Simulation summary

We ran r²SCAN on recoil-free γ-ray resonance absorption by tin-119 in SnSr2Ge (P2_1/m) and found that its isomer shift at Sn nuclei (CaSnO3 or SnO2 standard) is 1.96 mm/s, its Sn Mössbauer ΔEQ is 1.88 mm/s, its Vzz(Sn) is -21.2 ×10²¹ V/m² and its (Vxx − Vyy)/Vzz at the Sn site is 0.66. When Ag2FeSiS4 (Pc) is calculated with r²SCAN, the K/μ is 3.61, the longitudinal sound velocity vL is 4.60 km/s, the speed of sound (transverse waves) is 2.07 km/s, the Debye velocity is 2.33 km/s, the Debye temperature TD is 252 K and the theoretical minimum κL is 0.64 W m-1 K-1. We ran HSE06 on Cu3OF5 (P-1) and found that its calculated E_gap is 1.47 eV. When Cs2TlGdF6 (Fm-3m) is calculated with r²SCAN, the magnetic moment per atom is 0.70 μ_B/atom. When Na2K2P2S6 (C2/m) is calculated with r²SCAN, the band gap Eg neglecting spin-orbit coupling (r2SCAN) is 3.43 eV. When PbPu2O6 (C2/m) is calculated with r²SCAN, the E_f is -2.59 eV/atom. We ran r²SCAN on MgZn2-type Tc2Sc and found that its CIELAB lightness L* is 84, its a* (CIELAB colour) is 2, its CIELAB b* (+ yellow, − blue) is 5 and its chroma (C*ab) is 5. When IrMg3O6 (R-3) is calculated with r²SCAN, the C11 is 247 GPa, the C12 is 99.2 GPa, the C13 is 101 GPa, the C33 is 210 GPa, the C44 is 74.8 GPa and the C14 is -4.5 GPa.